Simulation summary

| compound | system | functional | remark | calculated mean energy of the minority-spin Pb s level in the gap (above the valence band edge) [eV] | calculated bottom of the minority-spin Pb s level in the gap (above the valence band edge) [eV] | calculated top of the minority-spin Pb s level in the gap (above the valence band edge) [eV] | filling of the minority-spin Pb s level in the gap [%] | share on Pb of the minority-spin Pb s level in the gap [%] |
|---|---|---|---|---|---|---|---|---|
| Pb-doped AlN (P63mc, 2.78% of Al sites substituted, 1.3×10²¹ cm⁻³) | periodic array of neutral dopants, at the undoped r2SCAN lattice, no spin-orbit coupling | HSE06 on r2SCAN geometries | not checked against measurements | 4.31 | 4.14 | 4.37 | 0.0 | 36 |